Calculations on amorphous Ge20Sb5S48Te27 with r2SCAN+rVV10 (remark: a learned potential made the glass; this method failed its lab check; its conductivities tend to be low) yield an Allen–Feldman thermal conductivity κAF at 300 K of 0.141 W m-1 K-1 and a Dth at 300 K of 0.114 mm²/s.